With r²SCAN+rVV10, we obtain for a free-standing (111) film of 5 cation layers cut from polar orthorhombic (Pca21) ZrO2 (polar axis c, with 3 NH3 taken up on each face per 46 Å² cell) (remark: not checked against measurements) a ⟨M–O⟩ bond length of 4-coordinated O at the negative polar (P⁻) termination of 2.20 Å and an average partial charge (Bader) of O with cation coordination number 4 at the negative polar surface of -1.34 e.
With r²SCAN+rVV10, we obtain for an isolated slab with 6 metal-atom layers built from bulk P21/c Hf0.5Zr0.5O2 in the (001) orientation (alternating planes of hafnium and zirconium, uptake of 2 HCl per 27 Å² cell on each face) (remark: not checked against measurements; sensitive to the arrangement of H) an average bond length d_avg of O coordinated to 4 metal atoms at the surface with lower E_vac of 2.23 Å, a mean Bader partial charge of O with cation coordination number 4 at the lower-vacuum-level termination of -1.36 e, an average bond length of OH bonded to 2 cations on the surface with the lower vacuum level of 2.06 Å and an average Bader charge q(OH) at sites with 2 nearest-neighbour cations on the face of lower vacuum level of -0.65 e.
With r²SCAN+rVV10, we obtain for a free-standing (0001) film of 4 cation layers cut from layered hexagonal (P63/mmc) ZnO (Miller indices referred to a 3.4 × 3.4 × 4.4 Å cell, clean surface) (remark: not checked against measurements) an average metal–oxygen bond distance for surface O bonded to 4 cations of 2.04 Å and a mean QTAIM charge of surface O with 4 nearest-neighbour cations of -1.26 e.
Calculations on a polar o-phase (Pca21) HfO2 (010) film with 6 layers of metal ions and vacuum on both sides (polar axis along c, 1 O replaced by NH on each surface per 26 Å² cell) with r²SCAN+rVV10 (remark: not checked against measurements) yield an average metal–oxygen bond distance for surface O bonded to 4 cations of 2.18 Å and a mean QTAIM charge of surface O with 4 nearest-neighbour cations of -1.35 e.
Calculations on a free-standing wurtzite (P6_3mc) AlN(0001) slab with 4 cation layers (2×2 supercell, 3 OH⁻ adsorbed on the positive surface and as many H⁺ on the negative surface per 33 Å² cell) with r²SCAN+rVV10 (remark: not checked against measurements) yield an average bond length d_avg of O coordinated to 4 metal atoms at the surface with positive polarization charge of 1.90 Å and an average Bader charge of O_4c on the P+ surface of -1.72 e.
Calculations on a free-standing (001) film of 6 cation layers cut from θ (C2/m) Al2O3 (indexed on a 11.8 × 2.9 × 5.6 Å cell, 2×1 cell, with 1 × (3 O replaced by 2 N) on each face per 34 Å² cell) with r²SCAN+rVV10 (remark: not checked against measurements) yield an average metal–oxygen bond distance for surface O bonded to 4 cations of 1.97 Å and a mean QTAIM charge of surface O with 4 nearest-neighbour cations of -1.69 e.